First-principles data

formula  symmetry  system  functional  remark  specific surface energy [J/m^2]
(113) ordered Mg0.5Cd0.5Se surface  #115  -  r2SCAN  -  0.58
VW  Pm-3m  (210) surface  r2SCAN  -  3.43
(31-42) LuTa3ReOs3 surface  #166  -  r2SCAN  -  2.80
WMoB2  I41md  (112) surface  r2SCAN  -  2.62
(11-2) Dy4Mg7Ge6 surface  #12  -  r2SCAN  -  1.00
(10-17) Ca2AsI surface  #166  -  r2SCAN  -  0.43
Li7BiS2  P41212  (110) surface  r²SCAN+rVV10  -  0.66
(10-14) Sc4ZrN4 surface  #166  -  r2SCAN  -  1.85
(0001) SrNi7Al8 surface  #194  non-spin-polarized  r2SCAN  -  0.98
(111) Cr2Be3Si surface  #212  -  r2SCAN  -  2.13
TiZnGa2  P4/mmm  (100) surface  r²SCAN+rVV10  -  1.69
V2MnSi6  C222  (100) surface  r2SCAN  -  2.02
(11-20) GaAl3Te5 surface  #155  -  r²SCAN+rVV10  -  0.25
MgSi2O5  Ima2  (100) surface  r2SCAN  may be polar  3.77
(001) Ni5AlSi surface  #123  -  r2SCAN  -  2.33
LaNi2  P63/mmc  (10-10) surface, no spin  r2SCAN  -  1.01
(112) BaLa2MnO5 surface  #140  same facet, different termination  r²SCAN+U  may be polar  1.17
ZrRhAs  Pnma  (013) surface  r2SCAN  -  1.76
PdRuTe4  P21/c  (010) surface  r²SCAN+rVV10  -  0.65
(100) BaPdSi surface  #198  -  r2SCAN  -  0.97
La5Th3Ge6  P1  (2-10) surface  r2SCAN  -  1.07
(110) HfOs surface  #221  -  r2SCAN  -  2.84
(310) La3Cu3Sn2Se2 surface  #199  -  r2SCAN  may be polar  0.83
(112) CuBeGePN4 surface  #82  -  r2SCAN  may be polar  2.03
(111) fluorite-type CoSi2 surface  -  non-spin-polarized  PBEsol  -  1.70
(01-1) La4Sc4AsSe10Br surface  #1  -  r2SCAN  -  0.57
(211) Ca2SnTe3 surface  #139  -  r2SCAN  -  0.41
(010) wurtzite-derived Zn2SbN3 surface  -  -  r²SCAN+rVV10  -  0.87
(111) LiAgCu2I4 surface  #121  -  r2SCAN  -  0.16
(0001) 1T-PdTe2 surface  -  -  r²SCAN+D4  -  0.32
(201) Mg4Sn11Te16 surface  #123  -  r²SCAN+rVV10  -  0.35
orthorhombic ZnSiN2  Pna21  (010) surface  r²SCAN+rVV10  -  2.48